Task: estimate the PBEsol result for c-boron phosphide (biaxial ε∥ = +2.4%, (110) plane).
Answer: static dielectric constant κ 9
Experimentally, unstrained BP (zincblende, F-43m) has a static permittivity of 11 (300 K).

Q: What does PBE give for PbSiGe2 (R3m)?
A: The formation energy from the elements is 0.2 eV/atom.

Task: estimate the PBEsol result for Ta2Nb3As5 (C2/m).
Answer: density of electronic states g(E) within roughly 0.2 eV on either side of the Fermi level 0.603 states/eV per atom

Q: What does HSE06@PBE give for WO3 (Pm-3m) (-0.5% biaxial strain in the (001) plane)?
A: The calculated min. direct gap is 3.248 eV.
In experiments on unstrained WO3 (P21/c), the smallest direct gap is 3.5 eV (direct optical gap, photoelectrochemical).